Calculated properties

At the r2SCAN+rVV10 level, the reaction Ta(NtBu)(NMe2)3 → C10H26N4Ta* + H* (by C-H scission; Ta(NtBu)(NMe2)3 = (tert-butylimido)tris(dimethylamido)tantalum) at a full inhibitor layer of butanethiol (bound by BuSH → C4H9* + S* + ½ H2; 2.7 per nm²) on bare tungsten(110) (simulation cell cross-section 1.48 nm²) shows a Bader charge of the reacting W atom at the transition state of 0.29 e, a Bader charge of the reacting C atom at the transition state of 0.56 e and a Bader charge of the reacting H atom at the transition state of -0.26 e.